Calculated properties

compound & space group & method & remark & net magnetization [μ_B/atom] \\
\hline
Li$_{4}$ZnGe$_{2}$Te$_{3}$S$_{4}$ & Cc & r²SCAN+rVV10 & - & 0.00 \\
PtTeO$_{3}$ & Pnma & HSE06+D3 & - & 0.00 \\
BiMnSbS$_{4}$ & Cmc2$_{1}$ & r²SCAN+rVV10 & - & 0.00 \\
ordered Ga$_{0.5}$Al$_{0.5}$As & Pna2$_{1}$ & r²SCAN+rVV10 & - & 0.00 \\
K$_{5}$Hf$_{12}$N$_{18}$ & P2/m & r2SCAN meta-GGA & - & 0.00 \\
Mg$_{19}$OsS$_{20}$ & Pmmm & r²SCAN+rVV10 & - & 0.00 \\
AlGeH3CO3 & R-3 & r²SCAN+D4 & - & 0.00 \\
Zn$_{12}$AuHf$_{11}$O$_{36}$ & P1 & HSE06 hybrid DFT & the magnetic order is undecided & 0.02 \\
MgGaS2Cl & P321 & r²SCAN+rVV10 & - & 0.00 \\
AgMg2ScS4 & Cmmm & r2SCAN meta-GGA & - & 0.00 \\
Tl4ZrO4 & P-1 & r2SCAN meta-GGA & - & 0.00 \\
Na$_{3}$Nb$_{4}$O$_{8}$ & P$\bar{6}$m2 & r2SCAN meta-GGA & - & 0.00 \\
YHfNi$_{2}$ & Amm2 & r2SCAN meta-GGA & - & 0.00 \\
CuHgZnScTe$_{4}$ & I$\bar{4}$ & r2SCAN meta-GGA & - & 0.00 \\
BeNiO$_{3}$ & C2/m & r²SCAN+rVV10 & - & 0.00 \\
MgGaGeN3 & Cm & r2SCAN meta-GGA & - & 0.00 \\
Be$_{3}$PON$_{3}$ & Cmc2$_{1}$ & r²SCAN+rVV10 & - & 0.00 \\
ordered NbSiAs$_{0.5}$P$_{0.5}$ & Pmma & r2SCAN meta-GGA & - & 0.00 \\
SrNd$_{2}$Ga$_{2}$O$_{7}$ & P2$_{1}$/c & r2SCAN meta-GGA & 4f moments left out & 0.00 \\
SbAsTeSeS & P2$_{1}$/c & HSE06+D3 & - & 0.00 \\
MgSc4HfN6 & C2/m & r2SCAN meta-GGA & - & 0.00 \\
Y$_{4}$N$_{2}$Te$_{3}$ & Pnma & r2SCAN meta-GGA & - & 0.00 \\
Sr$_{5}$GdMg$_{6}$O$_{11}$N & P$\bar{1}$ & r2SCAN meta-GGA & the magnetic order is undecided & 0.29 \\
Ca$_{4}$HfN$_{4}$ & P$\bar{1}$ & r2SCAN meta-GGA & - & 0.00 \\
Ta3PtGa2C & Fd-3m & r2SCAN meta-GGA & - & 0.00 \\
CaAu$_{4}$ZnIn & I$\bar{4}$m2 & MS2 & - & 0.00 \\
MgBeTe2 & Pca21 & r²SCAN+rVV10 & - & 0.00 \\
Na2Th2In2N & P-3m1 & r²SCAN+rVV10 & - & 0.00 \\
ordered ZnGa$_{2}$Se$_{2.4}$S$_{1.6}$ & I$\bar{4}$ & r²SCAN+rVV10 & - & 0.00 \\
Ti$_{15}$VSi$_{8}$ & P$\bar{3}$m1 & r2SCAN meta-GGA & - & 0.02 \\
Zr$_{2}$WCd$_{2}$ & I4/mmm & r2SCAN meta-GGA & - & 0.00 \\
Cu$_{5}$PdGe$_{5}$O$_{14}$(CO$_{4}$) & P1 & r²SCAN+U & - & 0.00 \\